1. rock-salt ZrN, interstitial boron (B_i) diffusion, path: the lowest for long-range travel: RPBE (remark: a rival form or path lies close; not checked against measurements) migration volume (positive if pressure raises the barrier) -0.1 Å³, slope of the migration barrier with tensile biaxial strain in the (001) plane (minimum over orientations) -59 meV/%, slope of the migration barrier with tensile biaxial strain in the (001) plane (maximum over orientations) 128 meV/%, slope of the migration barrier with tensile strain under uniaxial stress along [100] (minimum over orientations) -102 meV/%, slope of the migration barrier with tensile strain under uniaxial stress along [100] (maximum over orientations) 53 meV/%
2. vacuum-separated HfO2 (101) slab containing 8 cation planes and constructed from the non-centrosymmetric orthorhombic structure (space group Pca2_1), polar along c, each face carrying 1 HF per 36 Å² surface cell: r2SCAN on r2SCAN+rVV10 geometries (remark: not checked against measurements; includes the effect of the field from its faces' net charge) excess energy per surface area (mean of both faces, relative to the crystal and free HF at 0 K) 0.767 J/m², energy relative to the bulk monoclinic (P21/c) phase and free HF at 0 K 279.5 meV per cation, energy change from the bare film (per HF taken up, negative if favorable) -3.024 eV
3. bare amorphous InGaZnO4, Si atom (in Cl5Si2; bonded to 3 Cl and Si) of reacted Si2Cl6 (split into Cl5Si2 (on O and Zn) and Cl (on Ga)), coverage 0.86 per nm²: PBEsol ΔSCF on r2SCAN+rVV10 geometries (remark: its lab check passed, but had no case like this; one small patch, and a learned potential made the glass; other products may be lower) core-level Si 2p3/2 binding energy (from the vacuum level of the adsorbate-free surface, calibrated to one measured line) 108.65 eV
4. 0.781 at.% In-substituted Ge (Fd-3m, impurity density 3.4×10²⁰ cm⁻³), periodic charge-neutral doping, pristine r2SCAN lattice constants, SOC not included, using the L-valley conduction band edge: TASK on r2SCAN geometries (remark: not checked against measurements) shift on doping of the lowest level into which the conduction band edge splits 0.016 eV, spectral weight of the lowest level into which the conduction band edge splits 74 %, shift on doping of the second-lowest level into which the conduction band edge splits 0.085 eV, spectral weight of the second-lowest level into which the conduction band edge splits 20 %
5. gas-phase reaction SiCp(OMe)3 → Si(OMe)3 + Cp: CCSD(T)//PBE0-D3(BJ) (remark: not checked against measurements) bond dissociation enthalpy at 298 K 338.1 kJ/mol
6. C (space group Fd-3m), vacancy of C, charge +1, spin 1/2, about C2v symmetry, nucleus: C with 4 C at 1.54 to 1.56 Å, 2.42 Å from the atom with the most spin, mean of 4 alike: r2SCAN on HSE06 geometries (remark: in a test radical the isotropic part was over 25% off the all-electron value) isotropic ¹³C hyperfine coupling a 28.1 MHz, axial ¹³C hyperfine coupling b (A∥ = a + 2b) 3.94 MHz
7. polar orthorhombic (Pca21) Hf0.5Zr0.5O2 with Sc on 6.25% of the cation sites and compensating vacancies on 1.56% of the O sites, (111) film at +2% biaxial strain, one quasi-random Hf15Zr15Sc2O63 cell, lowest unconstrained path found for polarization reversal in 32 formula units: DFT-r2SCAN (remark: not checked against measurements; the path passes a structure below both polar states) switching barrier 21.8 meV per formula unit
8. the product complex of the gas-phase ligand exchange Al(CH3CH(CH3)O)(CH3)2 + SiH2Cl2 → Al(CH3)2Cl + SiH2ClOCH(CH3)2, singlet: r2SCAN-D4//ωB97X-D3(BJ) (remark: not checked against measurements) enthalpy at 298 K relative to the separated reactants -119.5 kJ/mol
9. C1 Nb1 (space group Fm-3m, #225), copper diffusion via vacancies, substituting for Nb, as a complex with a vacant Nb site: optB86b-vdW on r2SCAN geometries (remark: not checked against measurements; activation energies built on it missed their lab check) migration barrier (in all three dimensions) 3.92 eV, top of the highest hop in which the guest moves (above the lowest guest-vacancy pair) 0.29 eV
10. single Cu adatom at a square-microfacet (A-type) step on the Ir(111) surface: transition-state theory on PBEsol with r2SCAN+rVV10's prefactor (remark: the same calculation in r2SCAN+rVV10 missed its lab check on barriers; only a scale, as the barrier is under 3 kT) rate per path of hopping on the terrace (400 °C) 1.3e+11 s⁻¹
11. Cu/Cu(111), single adatom at a B-type step with alternating Cu and W edge atoms: transition-state theory on RPBE with PBEsol's prefactor (remark: the same calculation in r2SCAN+rVV10 missed its lab check on barriers; the adatom is partly embedded, or the surface buckles under it; the added element's arrangement is assumed) rate per path of hopping along the step's foot (25 °C) 18000 s⁻¹, rate per path of hopping along the step's foot (100 °C) 850000 s⁻¹, rate per path of hopping along the step's foot (250 °C) 6.9e+07 s⁻¹, rate per path of hopping along the step's foot (400 °C) 7.9e+08 s⁻¹
12. amorphous SiOCN with 11 at.% H (Si40O40N18C10H14 model), reaction Si-C + NH3 → Si-NH2 + H-C of one molecule with one Si-C bond, final state of the reaction at one representative bond, initial d(Si–C) = 1.84 Å, attacked Si bound to 1 O + 3 C, leaving C to 2 H + 2 Si, initial angles to the bond at C = 105°, 109°, 114°: r2SCAN+rVV10 (remark: the glass is a bond-switching model) Bader charge of the attacked Si 2.92 e, Bader charge of the leaving C -0.71 e, Bader charge of the molecule's N -1.63 e, Bader charge of the transferred H 0.00 e
13. gaseous Rh(O2CH)2⁺, singlet, cation of: bis(formato)rhodium: r2SCAN-D4//ωB97X-D3(BJ) (remark: a ground state's spin is unsure) electronic energy of the triplet relative to the singlet -0.16 eV
14. Si(100) (2×1) reconstructed surface with every dimer atom capped by one H, reaction BCl3 → BCl2* + Cl*, lateral cell area 1.18 nm², under 10 Pa of gas: transition-state theory on ωB97M-V//r2SCAN+rVV10 (remark: r2SCAN+rVV10 missed its lab check on sticking probabilities; with estimated vibrations) log10 of the net rate per site in s⁻¹, ignoring competing reactions (150 °C) -20.9, log10 of the net rate per site in s⁻¹, ignoring competing reactions (250 °C) -16.8, log10 of the net rate per site in s⁻¹, ignoring competing reactions (350 °C) -14.1, log10 of the net rate per site in s⁻¹, ignoring competing reactions (450 °C) -12.1
15. amorphous Al2O3 with 7.2 OH/nm², reaction WF6 → WF5* + F* at a full inhibitor layer of acetic acid (bound by AcOH + OH* → C2H3O2* + H2O; 5.4 per nm²), less one molecule per cell,, 1.11 nm² supercell: ωB97M-V//r2SCAN+rVV10 (remark: not checked against measurements; a higher saddle may lie on the way; a surface atom is drawn up, over an unknown barrier; one patch of a glass that a learned potential made; the reference layer relaxed to a lower form; the slab has a lower form; the top may be a constrained point on the way into the layer) transition-state energy (relative to the separated reactants) 2.06 eV, shift of the transition-state energy by the inhibitor (inhibited less uninhibited surface, each at its best site) 3.61 eV
16. transition state for gas-phase ligand exchange between Ti(CH3)Cl3 and AlH3 to give TiHCl3 and AlH2(CH3), step 1 of 2 on the singlet surface: ωB97X-D3(BJ) magnitude of the imaginary frequency 211 cm-1, Ti-Al distance (additional bond between the two reactants) 3.02 Å, Ti-Al Mayer bond order (additional bond between the two reactants) 0.22, Cl-Al distance (additional bond between the two reactants) 2.99 Å, Cl-Al Mayer bond order (additional bond between the two reactants) 0.14, total Hirshfeld charge on the first reactant's atoms -0.05 e
17. reaction Ni(acac)* → Ni* + acac* on Al/Ni-terminated NiAl(110) precovered with 6.4 O per nm², 0.94 nm² cell, acac: acetylacetonate: r2SCAN+rVV10//rev-vdW-DF2 (remark: the same calculation in rev-vdW-DF2 missed its lab check on clean surfaces' barriers; the surface itself rearranges; the saddle has no imaginary mode on a rigid slab; the search may have missed a lower arrangement of the layer) activation barrier from the adsorbed reactant 0.88 eV
18. the reaction Sc(C2H4)I2* → ScI2* + C2H4* on Al/Sc-terminated Al3Sc(111): rev-vdW-DF2 (remark: this method puts whole depositions too far uphill) reaction energy (each species adsorbed separately) 0.09 eV
19. amorphous SiO_x network with stoichiometry x = 1.5 (represented by Si44O66), reaction Si-Si + HF → Si-F + H-Si of one molecule with one Si-Si bond, attack at Si bearing 2 O and 2 Si, leaving Si bearing 2 O and 2 Si at 101°, 105° and 125° to the reacting bond, one 2.42 Å bond chosen for low transition-state energy: PBE0-D3(BJ) on r2SCAN+rVV10 geometries (remark: the glass is a bond-switching model) calculated gap of the cell at Γ (before the molecule comes) 4.65 eV, calculated gap of the cell at Γ (with the molecule beside it, before it reacts) 4.64 eV, calculated gap of the cell at Γ (at the transition state) 4.89 eV, calculated gap of the cell at Γ (in the product) 4.87 eV
20. gaseous MnOBr2, name: dibromooxomanganese: binary-encounter-Bethe (BEB) theory on Hartree-Fock orbitals with an ωB97M-V threshold (remark: not checked against measurements; its ionization threshold is unsure; Hartree-Fock's electronic state may differ from DFT's) electron-impact ionization rate coefficient (Maxwellian electrons, kT = 2 eV) 2.4e-16 m³/s, electron-impact ionization rate coefficient (Maxwellian electrons, kT = 3 eV) 2.3e-15 m³/s, electron-impact ionization rate coefficient (Maxwellian electrons, kT = 5 eV) 1.6e-14 m³/s, electron-impact ionization rate coefficient (Maxwellian electrons, kT = 10 eV) 8.2e-14 m³/s
21. gas-phase reaction Ti(MeCp)I3 → Ti(MeCp)I2 + I: a collision-limit estimate on ωB97M-V//PBE0-D3(BJ) (remark: not checked against measurements; unsure, as CCSD(T) disagrees) log10 of an upper bound on the high-pressure rate constant in s⁻¹ (200 °C) -2.0, log10 of an upper bound on the high-pressure rate constant in s⁻¹ (300 °C) 1.4, log10 of an upper bound on the high-pressure rate constant in s⁻¹ (400 °C) 3.8
22. 3:1:1 amorphous In-Ga-Zn oxide (In:Ga:Zn atomic ratio): DD-PBE0 (remark: a learned potential made the glass; larger cells give narrower gaps) calculated gap with tail states 3.00 eV
23. β-Ga2O3, point defect C_O, 3-fold Ga-coordinated O site, mean distance 1.91 Å, total magnetic moment 1 μB for q = +3 and 0 μB for q = +2, metastable configuration for q = +2: DD-r2SCAN (remark: it has rearranged away from the named sites; one charge is never the lowest (negative U); such barriers missed their lab check, and real ones can be far lower) classical capture barrier from the configuration-coordinate curves (electron capture at charge +3) 0.04 eV, Marcus capture barrier (electron capture at charge +3) 0.03 eV
24. *SiClCH2CHCH2 → *CH2CHCH2 + *SiCl on the Si-terminated (111) facet of NiSi2: harmonic transition-state theory on r2SCAN+rVV10//rev-vdW-DF2 (remark: the same calculation in rev-vdW-DF2 missed its lab check on barriers) log10 of the forward rate constant in s⁻¹ (200 °C) 5.9, log10 of the forward rate constant in s⁻¹ (300 °C) 7.4, log10 of the forward rate constant in s⁻¹ (400 °C) 8.4, log10 of the backward rate constant in s⁻¹ (300 °C, per site at unit coverages) 11.8
25. monoclinic (P21/c) HfO2 with Ce on 6.25% of the cation sites, clamped to the polar phase's (111) plane at 0% biaxial strain, in its own lowest orientation, one quasi-random Hf30Ce2O64 cell: r2SCAN+rVV10 (remark: the monoclinic phase is strongly distorted) effective coordination number of Ce 6.3, mean bond length of Ce 2.255 Å, effective coordination number of Hf 6.2, mean bond length of Hf 2.114 Å, effective coordination number of O 3.2, mean bond length of O 2.123 Å
26. amorphous oxide with a metal composition of In:Ga:Zn = 2:1:1, O atom (bonded to 1 In, 1 Ga and 1 Zn; 3.57 Å from the defect) at interstitial H (charge -1; as H on metal; nearest metals In at 1.7 Å, In at 2.1 Å, Zn at 2.5 Å, In at 3.2 Å and In at 3.4 Å): DFT-r2SCAN (remark: not checked against measurements; a learned potential made the glass; usually not the lowest form at this charge; includes a lasting rearrangement of the glass; without the cell's charged background, about 0.2 eV higher per unit of positive charge; with the core hole its sign may differ) initial-state O 1s binding-energy shift (relative to its element's mean in the defect-free film) 0.13 eV, initial-state O 1s binding-energy shift (relative to the same atom without the defect) 0.09 eV
27. one extra Cu atom in organosilicate glass (SiCOH) with a 1:1 methyl:Si ratio, charge +2 e, most stable site in each amorphous cell, cell-averaged: DFT-r2SCAN (remark: this method missed its lab check; the glass is a bond-switching model) distance from Cu to its nearest atom 1.94 Å
28. an isolated pair of neutral Ca and Pb atoms, lowest electronic state found, relative to the separate atoms: scalar-relativistic ωB97M-V (remark: not checked against measurements) interaction energy (0.3 Å apart) 9348.3 eV, interaction energy (0.35 Å apart) 6293.7 eV, interaction energy (0.4 Å apart) 4345.9 eV, interaction energy (0.45 Å apart) 3082.7 eV, interaction energy (0.5 Å apart) 2252.9 eV, interaction energy (0.6 Å apart) 1283.3 eV
29. atomic H adsorbed on Ru(0001) precovered with 3.9 CN per nm², 1.02 nm² cell: optB88-vdW//rev-vdW-DF2 (remark: the same calculation in rev-vdW-DF2 missed its lab check on clean surfaces) formation energy (against H2(g)) -0.42 eV, change in adsorption energy from the clean surface (positive if weaker) 0.14 eV
30. N at the asymmetric 52.2° grain boundary (3 -4 0)/(2 -11 10) (Σ75) in CsCl-type RuAl, lowest arrangement found, 3.0 solute atoms per nm²: LAK + Landauer transport (remark: the same calculation in r2SCAN missed its lab check on pure metals' clean boundaries; the solute changed the boundary's structure; a lower structure may exist) specific resistance added to the clean boundary's 0.388 fΩ m², specific resistance 1.80 fΩ m², mean electron reflection probability (incident from the (3 -4 0) grain) 70.9 %, mean electron reflection probability (incident from the (2 -11 10) grain) 71.0 %, Landauer conductance per area 0.3939 ×10¹⁵ S/m²
31. amorphous-phase In2O3, O atom (neighbours In at 2.12 Å (which has 6 O), In at 2.12 Å (6 O), In at 2.13 Å (6 O)), quenched, defect-free, sample ID 4, 1 eV broadening applied, energy calibrant: measured ZnO peak: r2SCAN with a full core hole (remark: such values missed their lab check; a learned potential made the glass) onset of the O K-edge absorption (where the cross-section reaches 0.25 Mb) 531.13 eV, centroid of the O K-edge absorption (over 528 to 548 eV) 537.80 eV, peak energy of the O K-edge absorption (1st of 3 peaks) 533.2 eV, peak energy of the O K-edge absorption (2nd of 3 peaks) 536.1 eV, peak energy of the O K-edge absorption (3rd of 3 peaks) 538.3 eV
32. H transfer from N2H4* to hfac* to form Hhfac* and NH2NH* on the Rh(111) surface, Hhfac: hexafluoroacetylacetone (enol), hfac: hexafluoroacetylacetonate: optB88-vdW//rev-vdW-DF2 (remark: not checked against measurements) reaction energy (each species adsorbed separately) -0.29 eV